Calculated properties

Compound, Case, Theory, Remark, Result
monoclinic hafnium(IV) oxide, "H_i–O_i pair, charge +1, at a 3-fold site of O, C1 symmetry, local vibrational mode: the highest of 4, mainly a stretch of O-H", DFT (r2SCAN), -, isotope shift of the harmonic wavenumber (D in place of the defect's H) -962.2 cm-1; harmonic H/D wavenumber ratio (D in place of the defect's H) 1.375; isotope shift of the harmonic wavenumber (¹⁸O in place of ¹⁶O at an O 0.97 Å from the defect's H) -11.0 cm-1
gas-phase ion-pair formation e⁻ + SiEt(NMe2) → SiEt⁺ + NMe2⁻ + e⁻, -, B2GP-PLYP-D3(BJ)//ωB97X-D3(BJ), not checked against measurements, thermochemical threshold energy at 0 K 10.30 eV
Mo(110) surface with a 1/2 ML (2×1) oxygen overlayer in threefold sites, "S atom (in C4H9S; bonded to C, and to 3 Mo of the surface) of reacted BuSH (split into C4H9S (on Mo) and H (on Mo)), adsorbed at an areal density of 0.89/nm²", PBEsol ΔSCF on r2SCAN+rVV10 geometries, "its lab check passed, but had no case like this; other products may be lower", "core-level S 2p3/2 binding energy (from the Fermi level, calibrated to one measured line) 162.43 eV"
the third transition state in the aqueous cleavage of the Si-N bond of Si(NHSiH3)2F-NHSiH3 (a cluster model of silicon nitride) by water (helped by H2PO4⁻), "3 further explicit waters, etchant at 1 mol/L, associative path; at this point: H transfer", B3LYP-D4/C-PCM, -, Si-N distance (bond to the leaving group) 1.765 Å; magnitude of the imaginary frequency 581 cm-1
low-density non-crystalline InGaZnO4 (mass density 5.53 g/cm³), "O atom (neighbours Ga at 1.90 Å (which has 4 O), Ga at 1.94 Å (5 O), Zn at 2.12 Å (5 O), In at 2.17 Å (6 O)), quenched, defect-free, sample ID 5", DFT (r2SCAN), not checked against measurements; a learned potential made the glass, initial-state O 1s binding-energy shift (relative to its element's mean in the defect-free film) 0.15 eV
As + Nb system (two neutral atoms in free space), "collision treated classically, repulsive wall only, lowest state found, as a function of relative translational energy", scalar-relativistic MP2, not checked against measurements, momentum-transfer cross section (at 100 eV) 4.48 Å²; momentum-transfer cross section (at 300 eV) 2.78 Å²; momentum-transfer cross section (at 1000 eV) 1.48 Å²; momentum-transfer cross section (at 3000 eV) 0.797 Å²
an isolated pair of neutral Ar and Xe atoms, "lowest electronic state found, spin-unrestricted", scalar-relativistic r2SCAN, -, expectation value of S² (2 Å apart) 0.00; expectation value of S² (2.2 Å apart) 0.00; expectation value of S² (2.4 Å apart) 0.00; expectation value of S² (2.6 Å apart) 0.00; expectation value of S² (2.8 Å apart) 0.00; expectation value of S² (3 Å apart) 0.00
CH adlayer on the Al-terminated Al3Ta(110) surface, periodic surface cell of 1.4 square nanometres, RPBE//rev-vdW-DF2, not checked against measurements, "mean formation energy per adsorbate (0.7 per nm², against CH4(g) and H2(g)) 1.81 eV; mean formation energy per adsorbate (2.2 per nm², against CH4(g) and H2(g)) 1.76 eV; mean formation energy per adsorbate (4.3 per nm², against CH4(g) and H2(g)) 1.89 eV; mean formation energy per adsorbate (6.5 per nm², against CH4(g) and H2(g)) 2.01 eV"
reaction Ti(CH3)(Cp)* → Ti(Cp)* + CH3* on Si-terminated TiSi(210) (axes b < c < a), -, rev-vdW-DF2, -, Ti-C distance in the transition state (breaking bond) 3.66 Å; magnitude of the transition state's imaginary frequency (rigid slab) 84 cm-1; net Bader charge on the adsorbate in the transition state 0.08 e; zero-point correction to the forward barrier -0.05 eV
W(110) (clean surface), "reaction Hf(NMe2)4 → C8H23HfN4* + H* (by C-H scission; Hf(NMe2)4 = tetrakis(dimethylamido)hafnium) at a full inhibitor layer of pyridine (bound by pyridine → C5H4N* + ½ H2; 4.7 per nm²), surface cell area 1.48 nm², p = 10 Pa", transition-state theory on rev-vdW-DF2//r2SCAN+rVV10, "not checked against measurements; assumes that the H is carried off; the inhibitors move aside, over an unknown barrier; with estimated vibrations", "log10 of the net rate per site in s⁻¹, ignoring competing reactions (150 °C) -26.4; log10 of the net rate per site in s⁻¹, ignoring competing reactions (250 °C) -22.7; log10 of the net rate per site in s⁻¹, ignoring competing reactions (350 °C) -20.1"
dissociative attachment process e + Si2HCl5 → H⁻ + Si(SiCl3)Cl2 in the gas phase, parent molecule: pentachlorodisilane, CCSD(T)//ωB97X-D3(BJ), not checked against measurements, thermochemical threshold energy at 0 K 3.05 eV
a single Mo adatom on Ta(110) with Mg in a quarter of its top layer, -, r2SCAN+rVV10, "not checked against measurements; the search for paths was incomplete; the adatom is metastable, as it's lower once it enters or rearranges the surface; a saddle lies slightly off the traced path; the added element's arrangement is assumed", hopping diffusion barrier in the easiest direction 1.529 eV; barrier for exchange with a surface atom 0.802 eV
polar o-ZrO2 co-doped on the cation sublattice with Lu (12.5%) and Nb (12.5%), "fully relaxed Zr24Lu4Nb4O64 supercell, one special quasi-random structure", HSE06 on r2SCAN+rVV10 geometries, not checked against measurements, calculated band gap (counting any defect levels) 4.56 eV
Σ3 [1-10] (55-1)/(117) ATGB in rocksalt TaC, -, DFT (r2SCAN), a lower structure may exist, "radius of the largest interstitial hole, to the nearest nucleus 1.94 Å"
Si–N bond cleavage by aqueous HF2⁻ in the silicon nitride cluster model Si(NH2)2F-NHSiH3, "1 further explicit water, etchant at 1 mol/L, associative path", DLPNO-CCSD(T)/CBS//B3LYP-D4 plus ωB97M-V/SMD solvation, "this method missed its lab check; with so few waters the separated reactants lie too high, so the etchant seems too reactive", "Gibbs energy of the fourth intermediate relative to the separated reactants (adduct, 25 °C) 24.7 kJ/mol; Gibbs energy of the fifth transition state relative to the separated reactants (H transfer, 25 °C) 34.2 kJ/mol; Gibbs energy of the fifth intermediate relative to the separated reactants (adduct, 25 °C) 26.7 kJ/mol; Gibbs energy of the product complex relative to the separated reactants (25 °C) -34.9 kJ/mol"
"amorphous MoO3 surface bearing 4.1 OH groups per square nanometer, a model of the native oxide on Mo metal", "MoCl5 adsorbed on a full inhibitor layer of butanethiol (bound by BuSH + OH* → C4H9S* + H2O; 4.1 per nm²), 1.46 nm² periodic slab model", r2SCAN+rVV10, one patch of a glass that a learned potential made, shortest distance from the molecule's Cl to the surface's O 3.01 Å; height of the precursor's Mo above the undisturbed layer's top heavy atom -0.3 Å; net Bader charge of the adsorbed molecule -0.08 e